First-principles data

1. Ru5TiZr4 in P4/mmm, no. 123: r2SCAN meta-GGA absorption of a small sphere in water (400 to 700 nm) 9.0 μm²/μm³, absorption of a small sphere in water (700 to 1350 nm) 4.3 μm²/μm³
2. Ga8Cu2Co3 in Cmmm, no. 65: r2SCAN meta-GGA absorption of a small sphere in water (400 to 700 nm) 13 μm²/μm³, absorption of a small sphere in water (700 to 1350 nm) 6.0 μm²/μm³
3. Pt3Ca2As in R-3m, no. 166: r2SCAN meta-GGA absorption of a small sphere in water (400 to 700 nm) 21 μm²/μm³, absorption of a small sphere in water (700 to 1350 nm) 4.8 μm²/μm³
4. SnGa4Pd3Ba2 in P-4m2, no. 115: r2SCAN meta-GGA absorption of a small sphere in water (400 to 700 nm) 23 μm²/μm³, absorption of a small sphere in water (700 to 1350 nm) 5.4 μm²/μm³
5. CaLaSn6 in P4/mmm: r2SCAN meta-GGA absorption of a small sphere in water (400 to 700 nm) 12 μm²/μm³, absorption of a small sphere in water (700 to 1350 nm) 2.1 μm²/μm³
6. GaInMgY in Pmmm, no. 47: r2SCAN meta-GGA absorption of a small sphere in water (400 to 700 nm) 14 μm²/μm³, absorption of a small sphere in water (700 to 1350 nm) 4.1 μm²/μm³
7. RhMg11Sr in C2/m, no. 12: r2SCAN meta-GGA absorption of a small sphere in water (400 to 700 nm) 16 μm²/μm³, absorption of a small sphere in water (700 to 1350 nm) 3.2 μm²/μm³
8. SnNi2P in Pnma, no. 62: r2SCAN meta-GGA absorption of a small sphere in water (400 to 700 nm) 16 μm²/μm³, absorption of a small sphere in water (700 to 1350 nm) 4.1 μm²/μm³
9. Al5IrHf in P4/mmm, no. 123: r2SCAN meta-GGA absorption of a small sphere in water (400 to 700 nm) 16 μm²/μm³, absorption of a small sphere in water (700 to 1350 nm) 6.1 μm²/μm³
10. Sn3Rh4La2 in Cmce, no. 64: r2SCAN meta-GGA absorption of a small sphere in water (400 to 700 nm) 16 μm²/μm³, absorption of a small sphere in water (700 to 1350 nm) 5.8 μm²/μm³
11. Zn2Cu3V in P4/mmm, no. 123: r2SCAN meta-GGA absorption of a small sphere in water (400 to 700 nm) 16 μm²/μm³, absorption of a small sphere in water (700 to 1350 nm) 4.3 μm²/μm³
12. ScFeNiSi2 in I-4m2: r2SCAN meta-GGA absorption of a small sphere in water (400 to 700 nm) 18 μm²/μm³, absorption of a small sphere in water (700 to 1350 nm) 6.9 μm²/μm³
13. AlW2V in Ama2, no. 40: r2SCAN meta-GGA absorption of a small sphere in water (400 to 700 nm) 9.5 μm²/μm³, absorption of a small sphere in water (700 to 1350 nm) 3.4 μm²/μm³
14. Cu4TeSeS2 in I-4, no. 82: r2SCAN meta-GGA absorption of a small sphere in water (400 to 700 nm) 57 μm²/μm³, absorption of a small sphere in water (700 to 1350 nm) 3.9 μm²/μm³
15. PdPtBi2 in P-3m1: r2SCAN meta-GGA absorption of a small sphere in water (400 to 700 nm) 18 μm²/μm³, absorption of a small sphere in water (700 to 1350 nm) 3.3 μm²/μm³
16. MgK2Br6 in C2/m, no. 12: r2SCAN+rVV10 absorption of a small sphere in water (400 to 700 nm) 38 μm²/μm³, absorption of a small sphere in water (700 to 1350 nm) 0.80 μm²/μm³